Computed values

tetragonal Mn4Fe2Pt2PdNi [I4mm]
functional: PBEsol
remark: doubtful: the cell and its end members may not have kept one structure
mixing energy relative to Fe6Pt2PdNi and Mn6Pt2PdNi in the P4mm structure: 9.032 meV/atom